First-principles data

formula & case & method & remark & calculated eigenvalue gap between occupied and empty bands of the doped system on the k-mesh used [eV] \\
\hline
N-substituted InSb (F-43m, 6.25% N occupancy on the Sb site, 9.0×10²⁰ cm⁻³) & periodic dopant array, charge state q = 0, cell fixed to the undoped r2SCAN+rVV10 lattice, no SOC & HSE06 on r2SCAN geometries & not checked against measurements; the doped cell's gap is inverted; the doped cell is a semimetal & 0.000 \\
S-substituted SiGe (F-43m, 3.12% S occupancy on the Si site, 7.3×10²⁰ cm⁻³) & ordered alloy, periodic neutral dopants on -43m-symmetry sites, pristine r2SCAN cell, no SOC & TASK on r2SCAN geometries & not checked against measurements; another form is close in energy, and other methods may prefer it; a negative gap means that bands overlap; its carriers are neither clearly free nor bound & -0.021 \\
2H-phase MoSe₂ (P63/mmc) with 6.25% substitution of F for Se (dopant density 2.0×10²¹ cm⁻³) & bulk layered crystal, periodic neutral dopants, undoped r2SCAN+rVV10 lattice, site symmetry m, no SOC & HSE06 on r2SCAN+rVV10 geometries & not checked against measurements; another form is close in energy, and other methods may prefer it & 1.082 \\
β-Ga₂O₃ (C2/m) with 8.33% V occupancy of the Ga sublattice (N_V = 3.2×10²¹ cm⁻³) & ordered array of neutral impurities, 6 nearest-neighbor O, pure host's r2SCAN lattice, spin-orbit coupling neglected & DFT-r2SCAN & not checked against measurements; other states lie between the host-like edges & 0.839 \\
2H-WSe₂ (space group P63/mmc) with Os replacing 4.17% of the W atoms (6.7×10²⁰ cm⁻³) & bulk van der Waals crystal, ordered neutral dopants, lattice fixed at undoped-host r2SCAN+rVV10 values, mm2 (C2v) site, without spin-orbit coupling & LAK on r2SCAN+rVV10 geometries & not checked against measurements; other states lie between the host-like edges & 0.532 \\
InAs (F-43m) with Pb on 6.25% of the In sites (1.1×10²¹ cm⁻³) & periodic array of neutral dopants, at the undoped r2SCAN+rVV10 lattice, no spin-orbit coupling & LAK on r2SCAN geometries & not checked against measurements; a negative gap means that bands overlap; its carriers are neither clearly free nor bound & -0.623 \\